First-principles data

rev-vdW-DF2 gives the reaction MoH2(cyclo[CCHCHCHCH])(Cp)* → MoH2(Cp)* + cyclo[CCHCHCHCH]* on Mo/N-terminated β-Mo2N(001) a length of the breaking Mo-C bond in the transition state of 2.82 Å, a ν‡ (magnitude of the imaginary frequency, fixed slab) of 77 cm⁻¹, a Bader charge on the adsorbate in the transition state (net) of -1.03 e and a ZPE difference between transition state and initial state of 0.00 eV.
r2SCAN + transition-state theory with a kT/h prefactor gives an In dangling bond (backed by two P and one O) near the interface of Al2O3 on In-terminated InP(001) (0.5 Å into the InP from interface 1, the upper cation-terminated (001) face of InP against Al2O3, total charge 0, reaction: In-H → bare In + H on a nearby anion) (remark: one path at one site in one model; not checked against measurements) a log10 k_f (k_f in s⁻¹, ZPE-corrected) at 125 °C of 1.5, a log10 k_f (k_f in s⁻¹, ZPE-corrected) at 400 °C of 6.4, a log10(k_rev/s⁻¹) with zero-point energy correction at 125 °C of 10.3 and a log10(k_rev/s⁻¹) with zero-point energy correction at 400 °C of 11.6.
r2SCAN+rVV10 gives the reaction Si-O + CH3OH → Si-OCH3 + H-O of one molecule with one Si-O bond in low-k organosilicate glass (SiCOH) with a 1:3 CH3:Si ratio (Si30C10O55H30 supercell) (at one 1.63 Å bond picked for a low product, with the attacked Si bonded to 3 O and 1 C, and the leaving O to 2 Si at an angle of 151° to the bond, in the product) (remark: the glass is a bond-switching model) a distance between the attacked Si and the leaving O of 3.83 Å, an interatomic distance from the attacked Si center to the O of the reacting molecule of 1.65 Å, a distance d(O–H) between the molecule's O and the H being transferred of 1.78 Å and a distance between the leaving O and the transferred H of 0.98 Å.
B3LYP-D4/C-PCM gives the second intermediate in the aqueous cleavage of the Si-O bond of Si(OSiH3)2(O⁻)-OSiH3 (a cluster model of SiO2 in an alkali) by water (helped by H3PO4) (3 further explicit waters, etchant at 1 mol/L, associative path; at this point: adduct) a silicon–oxygen separation along the bond to the leaving group of 1.805 Å.
r2SCAN gives Hf_i in amorphous Ti42Si8N50 (relaxed from the largest voids, mean over sites) (remark: this method missed its lab check; a learned potential made the glass; some hops end in hardly any well; single hops understate the barrier to diffusion) a lowest single-hop migration barrier of 1.85 eV and a solution energy at the transition state of the lowest-barrier hop (bulk Hf reference) of 0.22 eV.
r2SCAN gives a carbon substitutional on aluminum complexed with a zirconium substitutional on aluminum (CAl–ZrAl) in alpha-Al2O3 (charge +2, atom: C with 3 O at 1.30 Å, part of the defect) a net Bader charge on C in the ground state of 2.30 e.
HSE06 on r2SCAN geometries predicts that an O atom (bonded to 3 Ga at 1.86 to 1.96 Å) in non-crystalline In-Ga oxide of metal composition In:Ga = 1:2 (defect-free, quenched sample 8) (remark: such values missed their lab check; a learned potential made the glass) has a C_Q (e²qQ/h) of ¹⁷O of 4.17 MHz.
HSE06 on r2SCAN geometries gives an H atom (of a hydroxyl; nearest O at 0.993 and 1.68 Å; its O has Zn at 2.06 Å (which has 4 O), In at 2.17 Å (6 O), In at 2.36 Å (4 O)) at interstitial H (charge -1; as a hydroxyl; nearest metals In at 2.6 Å, Zn at 2.6 Å, Zn at 2.6 Å, In at 2.7 Å and In at 2.8 Å) in amorphous 2:1:2 indium-gallium-zinc oxide (remark: such values missed their lab check, which had only other elements; a learned potential made the glass; it may ionize in a larger cell; metals trap two of the electrons, and in HSE06 such forms are almost never as stable as charge +1) a ²H QCC (C_Q) of 0.210 MHz and an electric field gradient asymmetry parameter of 0.02.